DFT results

## hydroxylated (0001) slab of wurtzite ZnO (bridging OH: 5.6 nm⁻²), surface Zn atom (bonded to H and 3 O; 1.0 Å below the adsorbate-free surface's top heavy atom) beside reacted SiH4 (split into SiH3 (on O) and H (on Zn)), surface coverage 0.92 nm⁻²
HSE06 ΔSCF on r²SCAN+rVV10 geometries results
remark: its lab check passed, but had no case like this; the slab has an unscreened polarization field; the slab's own field lowers the top's lines by roughly 0.2 eV against the substrate's; its calibration, in a metal, may not carry over; other products may be lower
core-level Zn 2p3/2 binding energy (from the vacuum level of the adsorbate-free surface, calibrated to one measured line): 1023.93 eV

## zinc-blende ZnS(110) at one H₂S per top Zn, of which 1/3 have split into SH and H, Zn atom (in C2H5Zn; bonded to C, and to 3 S of the surface) of the adsorbed product of the step S-H* + ZnEt2 → S-ZnEt* + C2H6, surface coverage 0.82 nm⁻²
r²SCAN ΔSCF on r²SCAN+rVV10 geometries results
remark: its lab check passed, but had no case like this; the surface is metastable, as it has a lower form; its calibration, in a metal, may not carry over; the product may have lower forms
core-level Zn 2p3/2 binding energy (from the vacuum level of the adsorbate-free surface, calibrated to one measured line): 1025.91 eV

## bare rutile TiO2(110), Zn atom (in C2H5Zn; bonded to C, and to 2 O of the surface) of the adsorbed product of the step ZnEt2 → ZnEt* + Et*, coverage 0.87 per nm²
HSE06 ΔSCF on r²SCAN+rVV10 geometries results
remark: its lab check passed, but had no case like this; its calibration, in a metal, may not carry over; the product may have lower forms
core-level Zn 2p3/2 binding energy (from the vacuum level of the adsorbate-free surface, calibrated to one measured line): 1027.78 eV

## bare TiN(100), Zn atom (bonded to 2 C, and to N of the surface) of intact adsorbed ZnMe2, coverage 0.86 per nm²
PBEsol ΔSCF on r²SCAN+rVV10 geometries results
remark: its lab check passed, but had no case like this; its calibration, in a metal, may not carry over
core-level Zn 2p3/2 binding energy (from the Fermi level, calibrated to one measured line): 1021.97 eV